First-principles data

| Compound | Space group | Theory | d ln μ/d ln V of the magnetic moment μ | Bulk modulus −V(∂P/∂V) [GPa] |
|---|---|---|---|---|
| Sr2LaIrO6 | P2_1/c, no. 14 | r2SCAN | 0.05 | 134 |
| Sr4MnPdO8 | Cmmm | r²SCAN+U | 0.43 | 132 |
| Ti2Ni3Si | P63/mmc | r2SCAN | 2.01 | 197 |
| Y2Co12Si7 | P-6, no. 174 | r2SCAN | 5.07 | 179 |
| full-Heusler Mn2VSi | - | r2SCAN | 2.32 | 254 |
| Zn2NiSbO6 | P2_1/m, no. 11 | r²SCAN+U | 2.22 | 175 |
| Sc2NiAl3 | P6_3/mmc, no. 194 | r2SCAN | 0.82 | 108 |
| CrAu3 | I4/mmm | r2SCAN | 0.17 | 141 |
| Co3NiN | Pm-3m, no. 221 | r2SCAN | 0.64 | 215 |
| Fe3Co | Cmmm, no. 65 | r2SCAN | 0.54 | 185 |
| ScTiAu4 | P4/mmm, no. 123 | r2SCAN | 2.51 | 146 |
| MgMoPd6 | P4/mmm, no. 123 | r2SCAN | 3.46 | 175 |
| Ba3PdIn | C2/m, no. 12 | r2SCAN | 0.70 | 18.8 |
| V3NiRu4 | I4/mmm, no. 139 | r2SCAN | 6.22 | 263 |
| lanthanum nickel manganese oxide | P2_1/c, no. 14 | r²SCAN+U | 0.22 | 167 |
| VPt2Au | P4/mmm, no. 123 | r2SCAN | 3.53 | 194 |
| NiCu | Pmmn, no. 59 | r2SCAN | 2.05 | 190 |
| L10 MnGa | P4/mmm, no. 123 | r2SCAN | 0.74 | 100 |
| CrPd6Te2 | I4mm, no. 107 | r2SCAN | 0.42 | 108 |
| Y3N2 | R-3m, no. 166 | r²SCAN+rVV10 | -0.16 | 103 |
| MnPt3Cu | Cmcm | r2SCAN | 0.52 | 207 |
| ZrTiMn11 | Cm, no. 8 | r2SCAN | 0.93 | 72.6 |
| V6W5Cr | Immm | r2SCAN | 6.93 | 225 |
| EuGa2 | Imma, no. 74 | r2SCAN | -0.04 | 55.2 |